Formula & System & Functional & Shortest V-Cu distance from the solute [Å] & Bader charge on the V solute atom [e] & Hirshfeld-projected local moment on the V impurity atom [Bohr magnetons] & Voronoi cell volume of the V solute [Å3] \\
\hline
V at the Σ5 (210)[001] symmetric tilt grain boundary in fcc Cu & most stable site, one solute atom per 0.86 nm² & r2SCAN & 2.64 & 1.02 & 2.38 & 14.0 \\